DFT results

Compound & Space group & System & Functional & Remark & Result \\
\hline
GaN (gallium nitride) & - & H(i)-Ge(Ga), charge 0, atom: Ge with 1 H at 1.66 Å and 4 N at 1.92 to 2.02 Å, part of the defect & r2SCAN ΔSCF & such values missed their lab check & core-level Ge 2p binding-energy shift (relative to Ge on Ga's site at charge +1) -0.95 eV; initial-state part of the Ge 2p shift (relative to Ge on Ga's site at charge +1) -0.87 eV; final-state (screening) part of the Ge 2p shift (relative to Ge on Ga's site at charge +1) -0.08 eV \\
diamond-cubic Ge & Fd-3m & O on Ge's site, at the measured lattice, charge -2, atom: Ge with 4 Ge at 2.48 to 3.19 Å and 1 O at 3.01 Å, 2.0 Å from the defect & HSE06 ΔSCF on r2SCAN geometries & such values missed their lab check; one k-point can split like atoms by about 0.3 eV; it made Ge-O's shifts about four times too small & core-level Ge 2p binding-energy shift (relative to the perfect crystal) -1.18 eV \\
HfO2/SiO2/Si0.5Ge0.5(001) (channel strained to Si) & - & Ge atom (bonded to 2 Si at 2.33 to 2.37 Å and 2 Ge at 2.39 to 2.42 Å; 1.9 Å into the Si0.5Ge0.5 from the Si0.5Ge0.5/SiO2 interface at the channel's lower face) in a stack & HSE06 ΔSCF & atoms' shifts narrowly missed their lab check; one small model of the interface; the alloy is an ordered stand-in & core-level Ge 2p binding-energy shift (relative to the mean line inside the Si0.5Ge0.5) -0.18 eV \\
rutile germania & P42/mnm & N(O)-N(O), charge +2, atom: Ge with 4 O at 1.72 to 1.97 Å and 1 N at 1.82 Å, 1.8 Å from the defect & PBEsol ΔSCF on r2SCAN geometries & such values missed their lab check & core-level Ge 2p binding-energy shift (relative to the perfect crystal) 0.61 eV \\
beta-gallium(III) oxide & C2/m & O(i)-Ge(Ga), charge -1, on the Ga site with 4 O at 1.84 to 1.87 Å, atom: Ge with 5 O at 1.81 to 1.87 Å, part of the defect & r2SCAN ΔSCF & such values missed their lab check & core-level Ge 2p binding-energy shift (relative to Ge on Ga's site at charge +1) -1.44 eV; initial-state part of the Ge 2p shift (relative to Ge on Ga's site at charge +1) -1.41 eV; final-state (screening) part of the Ge 2p shift (relative to Ge on Ga's site at charge +1) -0.03 eV \\
bixbyite In2O3 & Ia-3 & Ge on In's site next to interstitial F, charge 0, on the In site with 6 O at 2.18 Å, atom: Ge with 6 O at 1.84 to 1.98 Å, part of the defect & r2SCAN ΔSCF & such values missed their lab check & core-level Ge 2p binding-energy shift (relative to Ge on In's site at charge +1) -0.45 eV; initial-state part of the Ge 2p shift (relative to Ge on In's site at charge +1) -0.46 eV; final-state (screening) part of the Ge 2p shift (relative to Ge on In's site at charge +1) 0.01 eV \\
HfO2/SiO2 on Si0.75Ge0.25(001) strained to Si & - & Ge atom (bonded to 2 Si at 2.38 to 2.39 Å and 2 Ge at 2.41 to 2.42 Å; 7.3 Å into the Si0.75Ge0.25 from the Si0.75Ge0.25/SiO2 interface at the channel's upper face) in a stack & HSE06 ΔSCF & atoms' shifts narrowly missed their lab check; one small model of the interface; the alloy is an ordered stand-in & core-level Ge 2p binding-energy shift (relative to the mean line inside the Si0.75Ge0.25) -0.01 eV \\
GeO2 film on the Ge(001) substrate in model 2 & - & Ge atom (bonded to 2 O at 1.83 to 1.85 Å and 1 Ge at 2.64 Å; 0.0 Å from the defect's centre; 1.5 Å into the amorphous GeO2 from the interface) at a Ge dangling bond (backed by two O and one Ge) (charge -1; 1.5 Å into the amorphous GeO2 from the interface) in a stack & HSE06 ΔSCF & atoms' shifts narrowly missed their lab check; one small model of the interface & core-level Ge 2p binding-energy shift (relative to the same atom without the defect) -1.47 eV \\